Simulation summary

## Si migration along the Si⁰-Si³⁺-O path at the Si(110)/SiO₂ interface (model A, entry 8, Si-Si bond length 2.34 Å, Si-O-Si bond angle 134°)
PET-MAD (a learned potential) results
formation energy referenced to the atom in crystalline Si: 3.93 eV
energy after the jump minus energy before: -0.418 eV

## S hopping along Si²⁺-O-Si⁴⁺ at a Si(001)/SiO2 interface, model B (across 21: Si-O-Si 150°) at -1.5% strain
r2SCAN (VASP, on a learned potential's structure, mesh: 2) results
energy after the jump minus energy before: 0.177 eV
activation energy for migration: 0.756 eV

## oxygen on a monolayer of Pt on Ir(111), after 3 L of O2 at 350 K
PET-MAD (a learned potential) results
differential adsorption energy of atomic oxygen at the coverage reached: -1.02 eV
integral adsorption energy per O atom: -1.39 eV

## jump of rubidium along O–Si(IV)–O around site 17 in model D of amorphous SiO₂ (∠Si–O–Si = 116° and 177°)
PET-MAD (a learned potential) results
formation energy referenced to the atom in crystalline Si: -8.27 eV
energy after the jump minus energy before: 2.81 eV

## O/Mg(1 ML)/Pt(111) (ε = +9.5%)
r2SCAN (VASP) results
ΔE_ads(O, θ = 1/4 ML): -3.92 eV
adsorption energy E_ads of the O added between 1/4 and 1/2 ML: -3.71 eV
O adsorption energy (θ = 1/2 → 1 ML): -2.33 eV
surface-normal vibrational wavenumber of O at 1/4 ML: 444 cm^-1

## a (10-13) grain boundary in Ru, second form, with S for its roomy atom and C for its tight atom
r2SCAN (CP2K, on a learned potential's structure) results
specific resistance: 0.735 fΩ m²

## a Σ7 twist (111) grain boundary in Cu with O in hole 1
LDA (SIESTA, unrelaxed, minimal basis) results
specific resistance: 0.3305 fΩ m²

## As hopping along Si⁰-Si²⁺-O at a Si(111)/SiO2 interface, model A (entry 8: Si-Si 2.41 Å, Si-O-Si 130°)
PET-MAD (a learned potential) results
formation energy referenced to the atom in crystalline Si: 1.97 eV
energy after the jump minus energy before: 1.54 eV

## O/Co(1 ML)/Ni(111) (ε = +3.6%)
PET-MAD (a learned potential) results
ΔE_ads(O, θ = 1/4 ML): -4.39 eV
adsorption energy E_ads of the O added between 1/4 and 1/2 ML: -3.80 eV
O adsorption energy (θ = 1/2 → 1 ML): -2.92 eV
surface-normal vibrational wavenumber of O at 1/4 ML: 502 cm^-1

## C-decorated Σ9(221) GB of Mo (interstitial position 1)
PET-MAD (a learned potential) results
grain boundary segregation energy per defect: -1.60 eV
grain boundary excess energy: 1.15 J/m2
excess volume per unit area: 0.285 Å

## Σ3(112) boundary in tungsten containing an interstitial carbon impurity at site 1
r2SCAN (our DFT code, relaxing) results
grain boundary segregation energy per defect: -1.78 eV
excess volume per unit area: 0.445 Å
specific resistance: 1.696 fΩ m²

## chemisorbed oxygen on Ni(111) with -3% lattice strain
r2SCAN (VASP, four layers) results
ΔE_ads(O, θ = 1/4 ML): -2.42 eV
adsorption energy E_ads of the O added between 1/4 and 1/2 ML: -1.23 eV
O adsorption energy (θ = 1/2 → 1 ML): 0.545 eV
Δφ(θ = 1/4 ML): 0.96 eV

## oxygen adlayer on Pd(111) with the second metal layer replaced by Co
PET-MAD (a learned potential) results
ΔE_ads(O, θ = 1/4 ML): -1.83 eV
adsorption energy E_ads of the O added between 1/4 and 1/2 ML: -1.33 eV
O adsorption energy (θ = 1/2 → 1 ML): -0.0613 eV
surface-normal vibrational wavenumber of O at 1/4 ML: 451 cm^-1

## Ga for Si in the film (site 1, with 2 Ge and 2 Si as neighbours) at a contact of amorphous Ti0.50(Si,Ge)0.50 on Si0.5Ge0.5, sample 11
a tunnelling model on r2SCAN (our DFT code, on VASP's structure) results
log base 10 of the area-specific contact resistance in Ω cm²: -9.25

## Si hopping along Si⁰-Pb(for Si²⁺)-O at a Si(001)/SiO2 interface, model A (entry 38: Si-Si 2.34 Å, Si-O-Si 143°)
PET-MAD (a learned potential) results
formation energy referenced to the atom in crystalline Si: 3.77 eV
energy after the jump minus energy before: -3.22 eV

## Σ = 7 (123) CSL boundary in copper with both its loose-site atom and its tight-site atom missing
r2SCAN (our DFT code, relaxing) results
grain boundary segregation energy per defect: -1.15 eV
grain boundary excess energy: 0.982 J/m2
excess volume per unit area: 0.252 Å
specific resistance: 0.1617 fΩ m²